{"formula": "Cs3HgCl5", "sg": "Pnma", "xc": "r2SCAN+rVV10", "electric field gradient Vzz at Hg [×10²¹ V/m²]": 14.0, "asymmetry parameter of the electric field gradient at Hg": 0.78, "size of the Hg NMR quadrupolar coupling CQ [MHz]": 131, "highest Hg NQR frequency [MHz]": 71.8}
{"formula": "Sr2Ir3PtSn4", "sg": "P-4m2, #115", "xc": "r2SCAN meta-GGA", "electric field gradient Vzz at Pt [×10²¹ V/m²]": 10.9, "asymmetry parameter of the electric field gradient at Pt": 0.00}
{"formula": "La2IrAuC", "sg": "P4/mmm", "xc": "r2SCAN meta-GGA", "electric field gradient Vzz at Ir [×10²¹ V/m²]": -73.5, "asymmetry parameter of the electric field gradient at Ir": 0.00}
{"formula": "Sr2PtGa3", "sg": "P6_3/mmc, #194", "xc": "r2SCAN meta-GGA", "electric field gradient Vzz at Pt [×10²¹ V/m²]": -4.00, "asymmetry parameter of the electric field gradient at Pt": 0.00}
{"formula": "CoNiRhIr", "sg": "R3m, #160", "xc": "r2SCAN meta-GGA", "electric field gradient Vzz at Ir [×10²¹ V/m²]": 8.05, "asymmetry parameter of the electric field gradient at Ir": 0.00, "size of the Ir NMR quadrupolar coupling CQ [MHz]": 159, "highest Ir NQR frequency [MHz]": 79.4}
{"formula": "Ca5Pt", "sg": "C2/m, #12", "xc": "r2SCAN meta-GGA", "electric field gradient Vzz at Pt [×10²¹ V/m²]": -18.7, "asymmetry parameter of the electric field gradient at Pt": 0.04}
{"formula": "Cs2IrO2F4", "sg": "C2/m, #12", "xc": "r2SCAN meta-GGA", "electric field gradient Vzz at Ir [×10²¹ V/m²]": 51.2, "asymmetry parameter of the electric field gradient at Ir": 0.93}
{"formula": "RhAuAl2", "sg": "Amm2, #38", "xc": "r2SCAN meta-GGA", "electric field gradient Vzz at Au [×10²¹ V/m²]": 12.8, "asymmetry parameter of the electric field gradient at Au": 0.78, "size of the Au NMR quadrupolar coupling CQ [MHz]": 169, "highest Au NQR frequency [MHz]": 92.9}